DFT results

crystal & system & functional & remark & (+1/0) charge transition level above the VBM of Si0.5Ge0.5 [eV] \\
\hline
regular Si-Si bond with added 2 H near the interface of SiO2 on relaxed Si0.5Ge0.5(001) & 0.7 Å from interface 2 on the Si0.5Ge0.5 side & HISS & one site in one model; one charge is only metastable; the same calculation in HSE06 missed its lab check & -2.30 \\